{"formula": "Hg2Mo2Ni3Ir", "sg": "I4mm", "xc": "PBEsol", "cell volume per atom [Å³ per atom]": 14.3}
{"formula": "Zn2CdTe3", "sg": "Cmc21", "xc": "bond-order (force field)", "cell volume per atom [Å³ per atom]": 29.4}